Simulation summary

Q: What does LDA (VWN) give for NbTaZr (I4mm, #107) (keeping the TiTaNb lattice)?
A: The density of states N(E) averaged over approximately E$_{F}$ ± 0.2 eV is 1.484 states/eV per atom and the ⟨v$_{F}$⟩ is 3.787 10⁵ m/s.

Task: estimate the TASK result for CGe$_{2}$Si (P$\bar{4}$m2, #115) (+0.75% uniaxial strain parallel to [110]).
Answer: density of states N(E) averaged over approximately E$_{F}$ ± 0.2 eV 0.025 states/eV per atom

Task: estimate the hybrid DFT (HSE06) result for vanadium tetraphosphide (VP$_{4}$) (C2/c, #15) ((100) biaxial strain, ε = -2.4%).
Answer: density of states N(E) averaged over approximately E$_{F}$ ± 0.2 eV 0.290 states/eV per atom, strain-induced change in total energy 14.82 meV per atom and average in-plane stress (tensile positive) -6.769 GPa

Task: estimate the DFT (r2SCAN) result for ordered Si$_{0.5}$Sn$_{0.5}$ (Cm, #8) (under 3 GPa).
Answer: density of states N(E) averaged over approximately E$_{F}$ ± 0.2 eV 0.035 states/eV per atom

Task: estimate the rMS-RPBEl result for MgSn (P-6m2).
Answer: density of states N(E) averaged over approximately E$_{F}$ ± 0.2 eV 0.455 states/eV per atom

Task: estimate the DFT (PBEsol) result for PtTa (Cmcm, #63).
Answer: density of states N(E) averaged over approximately E$_{F}$ ± 0.2 eV 0.913 states/eV per atom, ⟨v$_{F}$⟩ 3.310 10⁵ m/s, polycrystalline shear modulus in the Voigt-Reuss-Hill approximation 61.09 GPa, Young's modulus (Voigt–Reuss–Hill average) 169.9 GPa, polarization-averaged intraband plasma energy 4.783 eV and directionally averaged resistivity–mean free path product 8.796 10⁻¹⁶ Ω m²

Q: What does DFT (LDA) give for Au5Cu (P-62m)?
A: The density of states N(E) averaged over approximately E$_{F}$ ± 0.2 eV is 0.296 states/eV per atom.

Task: estimate the r2SCAN+D3(BJ)-ATM result for B$_{2}$CLaRh$_{2}$ (I4/mmm, #139) (keeping the LaRh$_{2}$B$_{2}$N lattice).
Answer: density of states N(E) averaged over approximately E$_{F}$ ± 0.2 eV 0.333 states/eV per atom

Q: What does DFT (r2SCAN) give for Ag$_{3}$Al$_{4}$Cu (P4/mmm, #123) (keeping the Ru$_{3}$CuAl$_{4}$ lattice)?
A: The density of states N(E) averaged over approximately E$_{F}$ ± 0.2 eV is 0.272 states/eV per atom.

Task: estimate the DFT (LDA) result for HfMoS2Te2 (P3m1).
Answer: density of states N(E) averaged over approximately E$_{F}$ ± 0.2 eV 0.445 states/eV per atom

Q: What does DFT (PBEsol) give for CuNb$_{2}$ (P2$_{1}$/m, #11) (keeping the V$_{2}$Cu lattice)?
A: The density of states N(E) averaged over approximately E$_{F}$ ± 0.2 eV is 0.520 states/eV per atom.

Task: estimate the hybrid DFT (HSE06) result for Ag$_{2}$Au$_{3}$Ba (P6/mmm, #191).
Answer: density of states N(E) averaged over approximately E$_{F}$ ± 0.2 eV 0.414 states/eV per atom

Task: estimate the hybrid DFT (HSE06) result for tetragonal molybdenum digermanide (-0.8% uniaxial strain parallel to [001]).
Answer: density of states N(E) averaged over approximately E$_{F}$ ± 0.2 eV 0.062 states/eV per atom, strain-induced change in total energy 1.133 meV per atom and axial stress under uniaxial loading (tensile positive) -3.116 GPa

Q: What does BEEF-vdW give for scandium(III) telluride (Sc$_{2}$Te$_{3}$) (C2/c, #15) (under 6 GPa)?
A: The density of states N(E) averaged over approximately E$_{F}$ ± 0.2 eV is 0.101 states/eV per atom.

Task: estimate the SCAN result for Y4MoAl3 (I4/mmm) (on the lattice of Sc4MoAl3).
Answer: density of states N(E) averaged over approximately E$_{F}$ ± 0.2 eV 0.544 states/eV per atom

Task: estimate the optB86b-vdW result for ZnAl2B6 (P6/mmm) (on the lattice of MgAl2B6).
Answer: density of states N(E) averaged over approximately E$_{F}$ ± 0.2 eV 0.104 states/eV per atom